Simulation summary

r²SCAN gives a complex of a substitutional P impurity at the Si site and an O vacancy defect (PSi–VO) in α-quartz SiO2 (P3_221) (remark: P_Si–v_O(+3) may not be converged) a binding energy ((P_Si–Vac_O)^{•••} formed from P_Si^{•} + Vac_O^{••}, positive if bound) of -2.17 eV.
HSE gives a complex of a substitutional Al impurity at the Hf site and a substitutional Ta impurity at the Hf site (AlHf–TaHf) in o-HfO2 (Pca2_1) (remark: some electrons of Al_Hf–Ta_Hf(-3) may be the host's own) a binding energy ((Al_Hf–Ta_Hf)′′′ formed from Al_Hf′ + Ta_Hf′′, positive if bound) of -0.04 eV.
r²SCAN gives Y on Al's site next to a vacancy of O in alpha-Al2O3 (R-3c) (remark: a lower state of Y_Al–v_O(+3) may be missing) a binding energy ((Y_Al–Vac_O)^{•••} formed from Y_Al^{•} + Vac_O^{••}, positive if bound) of 0.70 eV.
PBE0 gives a complex of a substitutional Al impurity at the Hf site and a substitutional Mg impurity at the Hf site (AlHf–MgHf) in monoclinic ordered Hf0.5Zr0.5O2 (Pc) (long-range-ordered alloy) (remark: the host may rearrange around Al_Hf–Mg_Hf(0); the host may rearrange around Mg_Hf(0)) a binding energy ((Al_Hf–Mg_Hf)^{×} formed from Al_Hf^{×} + Mg_Hf^{×}, positive if bound) of 1.50 eV.
PBE0 gives In on Ga's site next to Li on Ga's site in beta-Ga2O3 (C2/m) (remark: the host may rearrange around In_Ga–Li_Ga(+1)) a binding energy ((In_Ga–Li_Ga)^{•} formed from In_Ga^{×} + Li_Ga^{•}, positive if bound) of -0.06 eV.
HSE gives S on N's site next to interstitial F in wurtzite GaN (P63mc) (remark: the host may rearrange around S_N–F_i(+2); F_i can rearrange into a lower defect) a binding energy (Fermi level at the valence band maximum, positive if bound) of 0.09 eV.
PBE0 predicts that a complex of a substitutional Hf impurity at the Zr site and the F interstitial (Hf_Zr–F_i) in monoclinic ZrO2 (P2_1/c) (remark: Hf_Zr–F_i(+1) can rearrange into a lower defect; Hf_Zr–F_i can rearrange into a lower defect; F_i(+1) can rearrange into a lower defect; F_i can rearrange into a lower defect) has a binding energy ((Hf_Zr–F_i)^{•} formed from Hf_Zr^{×} + F_i^{•}, positive if bound) of 0.01 eV.
HSE predicts that a complex of a substitutional Ga dopant and a substitutional Te dopant (GaSi–TeSi) in Si has a binding energy ((Ga_Si–Te_Si)^{•} formed from Ga_Si′ + Te_Si^{••}, positive if bound) of 1.31 eV and a binding energy ((Ga_Si–Te_Si)^{×} formed from Ga_Si′ + Te_Si^{•}, positive if bound) of 0.97 eV.
PBE0 gives a complex of a substitutional Mg impurity at the In site and a substitutional Ti impurity at the In site (MgIn–TiIn) in bixbyite In2O3 (Ia-3) a binding energy ((Mg_In–Ti_In)^{•} formed from Mg_In^{×} + Ti_In^{•}, positive if bound) of 0.12 eV and a binding energy ((Mg_In–Ti_In)^{×} formed from Mg_In′ + Ti_In^{•}, positive if bound) of 0.43 eV.
PBE0 gives a complex of a substitutional F impurity at the O site and a Si vacancy defect (FO–VSi) in orthorhombic Si2N2O (Cmc2_1) (remark: the host may rearrange around v_Si(-2); v_Si can rearrange into a lower defect) a binding energy ((F_O–Vac_Si)′ formed from F_O^{•} + Vac_Si′′, positive if bound) of 3.75 eV.